Calculated properties

Sn-decorated Σ17 [001](530) symmetric tilt GB of bcc-Mo, substituting for Mo, 3.46 solute atoms per nm² by r2SCAN meta-GGA -> smallest distance between an tin atom and any molybdenum atom 2.81 angstrom, nearest-neighbour Sn–Sn spacing (minimum) 3.15 angstrom, net Bader charge of the Sn solute atom -0.17 e, GB expansion along the plane normal, referenced to the clean GB 0.18 angstrom